Calculated properties

At the r²SCAN level, Ca$_3$Zn$_4$Si$_4$ (space group Immm) shows a density of states at the Fermi level of 0.24 per eV per atom.
According to r²SCAN, Hf4PdC2 (space group Cmcm) has a density of states at the Fermi level of 0.42 per eV per atom.
At the r2SCAN+rVV10 level, FrYbMnSe$_3$ (space group Cmcm) shows a density of states at the Fermi level of 0.56 per eV per atom.
At the r²SCAN level, VCoPt$_6$ (space group P4/mmm) shows a density of states at the Fermi level of 0.84 per eV per atom.
According to r²SCAN, MgRu$_4$Sn$_3$ (space group I4/mmm) has a density of states at the Fermi level of 0.30 per eV per atom.
At the r²SCAN level, Ca2ScPt2 (space group C2/c) shows a density of states at the Fermi level of 0.55 per eV per atom.
At the r²SCAN level, BaIr$_2$Sb$_2$ (space group P2$_1$/m) shows a density of states at the Fermi level of 0.50 per eV per atom.
According to r²SCAN, Ca$_3$Ni$_7$Cu$_2$ (space group R$\bar{3}$m) has a density of states at the Fermi level of 0.70 per eV per atom.
According to r²SCAN, Sc$_4$AsO$_2$ (space group Cccm) has a density of states at the Fermi level of 0.47 per eV per atom.
According to r²SCAN, Y$_6$RhP$_2$Se$_3$ (space group C2/m) has a density of states at the Fermi level of 0.47 per eV per atom.
At the r²SCAN level, Pd2ZnAl (space group Fm-3m) shows a density of states at the Fermi level of 0.34 per eV per atom.
At the r²SCAN level, Hf$_6$Ni$_7$Ga$_{16}$ (space group Fm$\bar{3}$m) shows a density of states at the Fermi level of 0.30 per eV per atom.
At the r²SCAN level, Sr3In2Al2 (space group C2/m) shows a density of states at the Fermi level of 0.41 per eV per atom.
According to r²SCAN, Ta$_2$Mo (space group P4/mmm) has a density of states at the Fermi level of 0.86 per eV per atom.
At the r2SCAN+rVV10 level, Ba$_7$AsS$_5$ (space group Cmcm) shows a density of states at the Fermi level of 0.22 per eV per atom.
At the r²SCAN level, NbPt6Sn (space group P4/mmm) shows a density of states at the Fermi level of 0.61 per eV per atom.